First-principles data

An O atom (bonded to 1 In, 1 Ga and 1 Zn; 3.54 Å from the defect) at an O vacancy holding one H (charge +1; as H on metal; the missing O was bonded to 1 In, 1 Ga and 1 Zn; nearest metals Ga at 2.0 Å, Zn at 2.0 Å, In at 2.2 Å, In at 3.2 Å and In at 3.3 Å) in amorphous In-Ga-Zn oxide (In:Ga:Zn = 4:2:3) was studied in LAK on r²SCAN geometries (remark: such values missed their lab check; a learned potential made the glass; includes a lasting rearrangement of the glass), where its quadrupole coupling C_Q of ¹⁷O equals 4.87 MHz.
Within harmonic transition-state theory on optB88-vdW//rev-vdW-DF2, the reaction Ru(chd)* + O* → Ru(cyclo[CH2CHCHCHCHCH])* + OH* on Ru(10-11) (chd: 1,3-cyclohexadiene) (remark: the same calculation in rev-vdW-DF2 missed its lab check on barriers) is found to have a log10 of the forward rate constant in s⁻¹ (200 °C, per site at unit coverages) of 1.2, a log10 of the forward rate constant in s⁻¹ (300 °C, per site at unit coverages) of 3.3, a log10 of the forward rate constant in s⁻¹ (400 °C, per site at unit coverages) of 4.9 and a log10 of the backward rate constant in s⁻¹ (300 °C, per site at unit coverages) of 3.4.
Within a collision-limit estimate on r²SCAN-D4//PBE0-D3(BJ), the gas-phase reaction Mg(acac)2(PMe3) → Mg(acac)2 + PMe3 (acac: acetylacetonato) (remark: not checked against measurements) is found to have a log10 of an upper bound on the high-pressure rate constant in s⁻¹ (200 °C) of 12.9.
Within CCSD(T)//ωB97X-D3(BJ), gas-phase negative ion formation via e⁻ + GeCl3(NH2) → GeCl2(NH2)⁻ + Cl (remark: not checked against measurements) is found to have a thermochemical threshold energy at 0 K of 0.79 eV.
An O atom (bonded to 1 In, 1 Ga and 2 Zn at 1.97 to 2.16 Å) in amorphous InGaZnO4 (defect-free, quenched sample 7) was studied in DFT (r2SCAN) (remark: such values missed their lab check; a learned potential made the glass), where its quadrupole coupling C_Q of ¹⁷O equals -1.91 MHz and its field-gradient asymmetry η equals 0.64.
The reaction Si-O + HCl → Si-Cl + H-O of one molecule with one Si-O bond in amorphous SiO2 (at one 1.62 Å bond picked as typical, with the attacked Si bonded to 4 O, and the leaving O to 2 Si at an angle of 142° to the bond) was studied in transition-state theory on r²SCAN+rVV10 (remark: not checked against measurements; a learned potential made the glass; no tunnelling or back reaction), where its log10 of the prefactor in s⁻¹ (including the zero-point term, 900 °C) equals 11.6.
A Ga atom (bonded to 4 O; 3.36 Å from the defect) at interstitial H (charge -1; as a hydroxyl; nearest metals Ga at 2.4 Å, In at 2.6 Å, Zn at 2.9 Å, Ga at 3.1 Å and Ga at 3.3 Å) in amorphous In-Ga-Zn oxide (In:Ga:Zn = 1:1:2) was studied in HSE06 on r²SCAN geometries (remark: such values missed their lab check; a learned potential made the glass; metals trap two of the electrons, and in HSE06 such forms are almost never as stable as charge +1; includes a lasting rearrangement of the glass; the sign means little, as η is near 1), where its quadrupole coupling C_Q of ⁷¹Ga equals -8.2 MHz.
an isolated pair of neutral S and Mo atoms (lowest electronic state found, relative to the separate atoms) was studied in scalar-relativistic LDA (remark: not checked against measurements), where its interaction energy (1.8 Å apart) equals -3.567 eV and its interaction energy (2 Å apart) equals -5.017 eV.
Within DFT-PBEsol, tetragonal (P42/nmc) Hf0.5Zr0.5O2 with Y on 3.12% of the cation sites, Ga on 3.12% of the cation sites and compensating vacancies on 1.56% of the O sites (stress-free, one quasi-random Hf15Zr15YGaO63 cell) (remark: not checked against measurements; the tetragonal cell is distorted, and is tetragonal only on average) is found to have a mean optical permittivity of 5.27.
Within DFT (r2SCAN), an interstitial N2 molecule in amorphous In-Ga oxide (In:Ga = 1:1) (at a site beside a void where it rests at charge 0 as an N2 molecule, with N bonded to no metal, and N bonded to no metal, Fermi level at the conduction band minimum, against N2 gas) (remark: a learned potential made the glass; not checked against measurements; without dispersion; one site in one model) is found to have a formation energy (charge 0) of 1.04 eV.
Within B3LYP-D4/C-PCM with 12 explicit outer waters, the C2H8NO monocation in an aqueous medium (singlet, protonated at alcohol O and amine N; ligand, in any protonation state: ethanolamine) is found to have a mean number of hydrogen bonds donated to the outer waters of 3.3 and a mean number of hydrogen bonds accepted from the outer waters of 1.7.
A C atom (bonded to F and 2 C; one of 2 alike) of intact adsorbed hexafluorobutadiene on p(2×1)-O/Mo(110) (0.5 ML, threefold hollow) (coverage 0.89 per nm²) was studied in RPBE ΔSCF on r²SCAN+rVV10 geometries (remark: its lab check passed, but had no case like this; a bond of the surface opens), where its core-level C 1s binding energy (from the Fermi level, calibrated to one measured line) equals 286.14 eV.
C2H6 on hydroxyl-covered monoclinic HfO2 (-111) with μ1-OH, bridging OH and H2O densities of 2.3, 2.3 and 2.3 nm⁻², respectively (coverage 0.76 per nm², intact) was studied in r²SCAN+rVV10 (remark: not checked against measurements), where its adsorption energy (negative if bound) equals -0.39 eV.
A surface O atom (bonded to 3 Ir, and to Ti of the adsorbate; 0.1 Å above the adsorbate-free surface's top heavy atom) beside intact adsorbed Ti(NMe2)4 on (111) surface of iridium with 25% of its fcc hollows occupied by oxygen in a 2×2 superstructure (coverage 0.98 per nm²) was studied in r²SCAN on r²SCAN+rVV10 geometries (remark: partly dissociated, with a bond stretched by over 18%), where its Bader charge of O (ground state) equals -0.97 e and its Bader charge of O (with the core hole, counting its charge) equals -0.71 e.
As on Ge's site next to F on O's site in rutile GeO2 (P42/mnm) (charge 0, atom: As with 5 O at 1.85 to 2.12 Å and 1 F at 2.31 Å, part of the defect) was studied in PBEsol ΔSCF on r²SCAN geometries (remark: such values missed their lab check), where its core-level As 3d binding-energy shift (relative to As on Ge's site at charge +1) equals -2.05 eV.
Within B2GP-PLYP-D3(BJ)//ωB97X-D3(BJ), e + InF → In+ + F- + e (ion-pair production, gas phase) (remark: not checked against measurements) is found to have a thermochemical threshold energy at 0 K of 7.73 eV.
Within B3LYP-D4/C-PCM, the second transition state in the aqueous cleavage of the Ge-O bond of Ge(OH)3-OSi(OH)3 (a cluster model of SiGe's oxide) by HCl (3 further explicit waters, etchant at 1 mol/L, its parts already together, associative path; at this point: H transfer) is found to have a Ge-O distance (bond to the leaving group) of 1.981 Å and a magnitude of the imaginary frequency of 518 cm-1.
Within rev-vdW-DF2, CCCC* dissociation into CCC* and C* on the Si-terminated TaSi2(10-12) surface (remark: this method missed its lab check; the surface itself rearranges) is found to have an activation barrier from the adsorbed reactant of 1.67 eV.
Within DFT-PBEsol, gadolinium-doped tetragonal ZrO2 (space group P42/nmc) with Gd on 6.25% of its cation sites and compensating vacancies on 1.56% of its O sites (clamped to the polar phase's (111) plane at 0% biaxial strain, in its own lowest orientation, one quasi-random Zr30Gd2O63 cell) (remark: not checked against measurements) is found to have a shortest edge of the pseudocubic cell of 5.087 Å, a middle edge of the pseudocubic cell of 5.100 Å and a longest edge of the pseudocubic cell of 5.186 Å.
an isolated neutral K–La atom pair (lowest electronic state found, spin-unrestricted) was studied in scalar-relativistic CCSD(T) (remark: unlike r2SCAN's), where its net number of unpaired spins (1.4 Å apart) equals 2 and its net number of unpaired spins (1.5 Å apart) equals 2.
Within HSE06 on r²SCAN+rVV10 geometries, Ta substituting for Ti at the 180° domain wall on (100) in tetragonal PbTiO3 (with a and b clamped to SrTiO3, charge +1, defect at (0.5, 0.5, 0.5) of the non-polar parent's cell, one defect per 65 Å² of wall, wall moving held flat) (remark: not checked against measurements; may not be converged with the cell's length) is found to have a barrier for the same area of wall without the defect of 0.402 eV.
the gas-phase oxidative addition Rh(C2H4)(acac) + SiH2Cl2 → Rh(SiH2Cl)(C2H4)(acac)Cl (acac: acetylacetonate) was studied in PW6B95-D3(BJ)//ωB97X-D3(BJ) (remark: the same calculation in ωB97M-V missed its lab check on transition metals' reaction enthalpies; the bond is only partly broken in the product), where its reaction enthalpy at 298 K equals -122.6 kJ/mol.
Within DD-PBE0 on HSE06 geometries, Al on Si's site next to Ga on Si's site in diamond cubic Si (Fd-3m) (charge -1, spin 1/2, about C3v symmetry, nucleus: Si with 3 Si at 2.34 to 2.36 Å and 1 Ga at 2.37 Å, 2.37 Å from the atom with the most spin, mean of 3 alike) is found to have a net spin on the atom (in its Voronoi cell) of 0.029 electrons.
one ruthenium atom on an unsupported, defect-free monolayer of 1T-TiS2 was studied in r²SCAN+rVV10 (remark: this method missed its lab check), where its binding energy (at its deepest site, against the free atom, positive if bound) equals 5.09 eV, its energy relative to the free atom (at the transition state for passing through) equals -3.33 eV, its energy relative to bulk Ru (at its deepest site) equals 1.59 eV and its energy relative to bulk Ru (at the transition state for passing through) equals 3.34 eV.